DFT results

* alpha-SrUO4: HSE06 (remark: doubtful) electron band mass 3.22 m₀